Compound	Space group	Case	Method	Remark	Result
TS2 for Al–N bond cleavage in Al(NH$_2$)$_2$(NH$_3$)-NHAl(NH$_2$)$_2$(NH$_3$) (AlN cluster model) by aqueous HF$_2$⁻	-	3 further explicit waters, etchant at 1 mol/L, a path on which the metal first binds the new group; at this point: Al-N breaks	ωB97M-V/SMD//B3LYP-D4	-	Al-N Wiberg bond order (bond to the leaving group) 0.12; intrinsic atomic orbital charge on the central Al 1.40 e; intrinsic atomic orbital charge on the leaving N -1.05 e
gas-phase dissociation HfCl3(OEt) → HfCl2(OEt) + Cl	-	-	CCSD(T)//ωB97X-D3(BJ)	not checked against measurements	bond dissociation energy at 0 K 5.28 eV
non-crystalline HfO$_2$ carrying 6.7 OH per nm² of surface	-	F atom (bonded to Ta; one of 3 alike) of intact adsorbed TaF5, coverage 0.84 per nm²	r2SCAN on r2SCAN+rVV10 geometries	one small patch, and a learned potential made the glass	Bader charge of F (ground state) -0.62 e; Bader charge of F (with the core hole, counting its charge) 0.06 e; adsorbate's gain of Bader electrons with the core hole (which overstates the charge transfer) 0.26; range of the initial-state F 1s shifts over the like atoms (highest less lowest) 0.32 eV
hydroxylated α-Al2O3(0001), with 15.3 bridging OH per nm²	-	O atom (in a molecule with no bond to the surface; bonded to H and O; accepting an H bond from O, donating an H bond to O) of intact adsorbed H2O2, coverage 0.73 per nm²	HSE06 ΔSCF on r2SCAN+rVV10 geometries	less sure, as electrons probably drifted into a level that the hole pulls down	core-level O 1s binding energy (from the vacuum level of the adsorbate-free surface, calibrated to one measured line) 538.23 eV; core-level O 1s binding-energy shift (relative to the substrate's own line) 4.08 eV
adsorbed CH$_2$CHC on Si-terminated Mo$_5$Si$_3$(110)	-	-	RPBE//rev-vdW-DF2	the same calculation in rev-vdW-DF2 missed its lab check	formation energy (against CH4(g) and H2(g)) 3.93 eV
HfAl$_3$	I4/mmm	free-standing wire, 0.63 nm across and running along [001],, D022 structure, 16 atoms per repeat, as Al12Hf4, 300 K, current along the wire	RPBE on rescaled r2SCAN geometries	not checked against measurements; partly reconstructed from the ideal cut	ballistic conductance (Fermi level shifted by -0.2 eV) 1.59 G₀; ballistic conductance (Fermi level shifted by -0.1 eV) 1.02 G₀; ballistic conductance (Fermi level shifted by +0.1 eV) 1.15 G₀; ballistic conductance (Fermi level shifted by +0.2 eV) 1.27 G₀
initially bare InP(110), after adsorbing 2.7 N per nm²	-	1.47 nm² cell	r2SCAN+rVV10	a rebuilt layer, which a real surface needn't reach	mean Bader charge before the modification (surface P bonded to 2 N of the added atoms) -0.82 e; mean Bader charge after the modification (surface P bonded to 2 N of the added atoms) 1.86 e
gas-phase formation of TaCl$_3$F$_2$ and HF from TaCl$_2$F$_3$ and HCl by protonolysis	-	-	transition-state theory with Eckart tunneling on CCSD(T)//ωB97X-D3(BJ)	the same calculation in ωB97M-V missed its lab check on rates; its basis overbinds saddles with such heavy atoms, so the barrier is probably too low	log10 of the rate constant in cm³ molecule⁻¹ s⁻¹ (100 °C, high-pressure limit) -17.1; log10 of the rate constant in cm³ molecule⁻¹ s⁻¹ (200 °C, high-pressure limit) -16.3; log10 of the rate constant in cm³ molecule⁻¹ s⁻¹ (300 °C, high-pressure limit) -15.8; log10 of the rate constant in cm³ molecule⁻¹ s⁻¹ (400 °C, high-pressure limit) -15.4
RuCp2 adsorbed on amorphous Ta2O5 with 4.7 OH per nm²	-	coverage 0.79 per nm², intact	rev-vdW-DF2//r2SCAN+rVV10	not checked against measurements; one small patch, and a learned potential made the glass; the surface is metastable, as it has a lower form	adsorption energy (negative if bound) -0.94 eV
bare θ-TaN(0001), ending in Ta	-	ordered monolayer of the phosphonic acid C6H7O3P (R-PO(OH)2 → RPO3H* + ½ H2, R = phenyl)	r2SCAN+rVV10 on rev-vdW-DF2 geometries	not checked against measurements; the uncoated surface has a lower, rebuilt form; a small difference, which magnifies errors; at one density or more, a packing with broken molecules is lower, so the layer may not last; at one density or more, not every molecule is bonded to the surface; at one density or more, a ring has leant over, and binds through its carbons; at one density or more, a proton has passed between the heads, so the equation gives their average form	reaction energy per added molecule (on going from 3.84 to 4.48 per nm², negative if favourable) -2.2 eV
MgZn7Se8	F-43m	interstitial Si, an ordered alloy	DFT-r2SCAN	the guest may have taken a host atom's site	Bader charge of the Si atom (defect charge +4) 2.13 e
pristine Ru(0001)	-	Hf atom (bonded to H, 6 C and 2 Cl, and to 3 Ru of the surface) of intact adsorbed HfCp2Cl2, coverage 0.99 per nm²	PBEsol ΔSCF on r2SCAN+rVV10 geometries	not checked against measurements; partly dissociated, with a bond stretched by over 18%; less sure for a transition metal in a compound	core-level Hf 4f7/2 binding-energy shift (relative to Hf bonded to 2 Cl and 10 C in gaseous HfCp2Cl2, after adding the adsorbate-free surface's work function) -1.46 eV